When Al₂FeMn (I4̄m2) is calculated with GGA-PBEsol, the heat of formation is -0.21 eV per atom.
We ran N12 on an In substitutional on Zn in Ga₂ZnMg₅ (P6₃/mmc) (1 in 6) (remark: doubtful: it includes the strain energy of another functional's geometry) and found that its substitution energy is 0.47 eV.
When InBSb₂ (P3m1) is calculated with BEEF-vdW, the average volume per atom is 27.1 Å³/atom.
When a (1 0 0)-oriented Y₅SbBi₄ surface (Immm) (8.8 Å film) is calculated with LDA, the workfunction is 4.19 eV.